{"formula": "B2PN", "sg": "P-4m2", "case": "oxygen replacing phosphorus (O_P), on 1 of 8 sublattice sites", "xc": "DFT-PBEsol", "net magnetic moment of the simulation cell (spin only) [μB]": 0.978, "maximum spin magnetic moment on a single atom [μB]": 0.069}
{"formula": "Zr2Au (1 0 0) surface", "sg": "I4/mmm", "case": "8.3 Å thick film", "xc": "PET-OMAD-S (machine-learned potential)", "surface energy [J/m²]": 1.9}
{"formula": "ZrTi5N6", "sg": "C2/m", "xc": "DFT-PBE", "atomic volume [Å³ per atom]": 10}
{"formula": "La2CaSnO6", "sg": "R-3", "case": "antimony replacing tin (Sb_Sn), on 1 of 4 sublattice sites", "xc": "DFT-PBE", "substitutional energy [eV]": 1.8}
{"formula": "Co3Au (1 1 1) surface", "sg": "Pm-3m", "case": "4.2 Å thick film", "xc": "EAM (force field)", "surface energy [J/m²]": 1.6}
{"formula": "Ge3SSeTe", "sg": "Cm", "case": "neutral Te interstitial, under -1.5% of biaxial strain in the (11-20) plane, 24-atom cell, from the pure elements", "xc": "PET-OMat-S (machine-learned potential)", "ΔEf [eV]": 2.1}
{"formula": "Ge3C", "sg": "P-4m2", "xc": "DFT-PBE", "mean density of states in a window of roughly ±0.4 eV centred on EF [states/eV per atom]": 0.146, "mixing enthalpy (reference states: C and Ge, both in space group Fd-3m) [meV/atom]": 535.0}
{"formula": "HfC (0001) surface", "sg": "P63/mmc", "case": "4.6 Å thick film", "xc": "DFT-PBE", "calculated bandgap energy [eV]": 0.9}
{"formula": "TaW2MoS8", "sg": "P-6m2", "case": "neutral tungsten vacancy (V_W), supercell size: 36 atoms", "xc": "PBE+D3(BJ)", "average outward breathing displacement of the defect's nearest neighbours [angstrom]": 0.043, "largest displacement magnitude among host-lattice atoms [angstrom]": 0.079}
{"formula": "Fe5Co3", "sg": "Im-3m", "xc": "DFT-PBEsol", "remark": "doubtful", "mean density of states in a window of roughly ±0.4 eV centred on EF [states/eV per atom]": 0.690}
{"formula": "In3GaN4", "sg": "R3m", "case": "neutral native indium interstitial (In_i), supercell size: 32 atoms", "xc": "PBEsol+D3", "calculated E_gap (HOMO-LUMO) [eV]": 0.000}
{"formula": "InGaAlAs3", "sg": "P3m1", "case": "neutral aluminum vacancy (V_Al), supercell size: 24 atoms, reference: pure elements", "xc": "rVV10", "remark": "doubtful: it includes the strain energy of another functional's geometry", "ΔEf [eV]": 2.8}
{"formula": "Co3Fe (1 1 1) surface", "sg": "Pm-3m", "case": "4.0 Å thick film", "xc": "DFT-PBEsol", "surface energy [J/m²]": 2.5}
{"formula": "PtCuAl", "sg": "Ima2", "case": "(010) surface, 6.5 Å film", "xc": "RPBE", "remark": "doubtful: it includes the strain energy of another functional's geometry", "surface energy [J/m²]": 1.2}
{"formula": "CoPdSi2 (0 0 1) surface", "sg": "P21", "case": "9.3 Å thick film", "xc": "DFT-PBE", "surface energy [J/m²]": 1.2}
{"formula": "NbO2", "sg": "P63/mmc", "case": "2D slab, layer count 2", "xc": "LDA (VWN)", "mean density of states in a window of roughly ±0.2 eV centred on EF [states/eV per atom]": 0.736}
{"formula": "BaGeO3", "sg": "P63/mmc", "xc": "SevenNet-0 (machine-learned potential)", "E_form [eV/atom]": -2.2}
{"formula": "ZrGe2Si3N8", "sg": "Pm", "xc": "PET-MAD-S 1.6 (machine-learned potential)", "θD from elastic constants [K]": 404.7}
{"formula": "anticotunnite Na2S", "case": "neutral sodium vacancy (V_Na) (3-fold site), 24-atom supercell, S-rich conditions", "xc": "DFT-PBEsol", "ΔEf [eV]": 1.2}
{"formula": "AgZn2", "sg": "P63/mmc", "xc": "DFT (r2SCAN)", "atomic volume [Å³ per atom]": 15}
{"formula": "half-Heusler YNiBi (1 1 0) surface", "sg": "F-43m", "case": "6.8 Å thick film", "xc": "MACE-MPA-0+D3(BJ) (machine-learned potential)", "surface energy [J/m²]": 1.4}
{"formula": "CdI2-type FeBr2", "sg": "P-3m1", "case": "2D slab, 1-layer-thick film", "xc": "DFT (LDA)", "work function φ [eV]": 5.1}
{"formula": "GaAl5AsP5", "sg": "Pmm2", "case": "neutral aluminum on the phosphorus site (Al_P) (next to 2 Al and 2 Ga), supercell size: 24 atoms", "xc": "DFT (r2SCAN)", "remark": "doubtful: the moment doesn't fit the electron count, so bands are partly filled on this k-mesh", "net magnetic moment of the simulation cell (spin only) [μB]": 1.333, "maximum spin magnetic moment on a single atom [μB]": 0.137}
{"formula": "ScAlN2 (0 0 1) surface", "sg": "I41/amd", "case": "8.4 Å thick film", "xc": "RPBE", "remark": "doubtful: it includes the strain energy of another functional's geometry", "surface energy [J/m²]": 1.1}